Simulation summary

* HgSb2S4 (space group C2/m, monoclinic): r2SCAN+rVV10 computed minimum direct band gap with spin-orbit coupling 1.31 eV
* AuBiNa2Cl6 (space group P1, triclinic): r2SCAN+rVV10 computed minimum direct band gap with spin-orbit coupling 2.57 eV
* Cs2RbAcBr6 (space group P21/c): r2SCAN+rVV10 computed minimum direct band gap with spin-orbit coupling 5.13 eV
* RuTaLiSi (space group F-43m, cubic): DFT-r2SCAN computed minimum direct band gap with spin-orbit coupling 1.68 eV
* Au2NaCs3P2 (space group Pm, monoclinic): r2SCAN+rVV10 computed minimum direct band gap with spin-orbit coupling 1.00 eV
* AuAg2PS4 (space group Fmm2, orthorhombic): DFT-r2SCAN computed minimum direct band gap with spin-orbit coupling 1.74 eV
* MgTl2NaBr5 (space group Cmc21, orthorhombic): r2SCAN+rVV10 computed minimum direct band gap with spin-orbit coupling 3.07 eV
* Cs4Bi2S5 (space group Cm): r2SCAN+rVV10 computed minimum direct band gap with spin-orbit coupling 2.23 eV
* NaSnSbBr6 (space group P42nm): r2SCAN+rVV10 computed minimum direct band gap with spin-orbit coupling 2.06 eV
* Tl2GeSe3 (space group P-1, triclinic): r2SCAN+rVV10 computed minimum direct band gap with spin-orbit coupling 1.33 eV; vs experiment: band gap 1.7 eV (triclinic)
* InHf3F15 (space group R-3c): DFT-r2SCAN computed minimum direct band gap with spin-orbit coupling 7.03 eV
* Bi4Ba5 (space group Cmce, orthorhombic): r2SCAN+rVV10 computed minimum direct band gap with spin-orbit coupling 0.35 eV
* InSb2Se4Cl (space group C2/m, monoclinic): r2SCAN+rVV10 computed minimum direct band gap with spin-orbit coupling 1.30 eV
* Hf2Pt2InBi (space group I-42d): DFT-r2SCAN computed minimum direct band gap with spin-orbit coupling 0.80 eV
* RaAu2S4O16 (space group C2/m, monoclinic): DFT-r2SCAN computed minimum direct band gap with spin-orbit coupling 2.36 eV
* Bi2Ni4Zr2HfSb2 (space group I-42m, tetragonal): DFT-r2SCAN computed minimum direct band gap with spin-orbit coupling 0.92 eV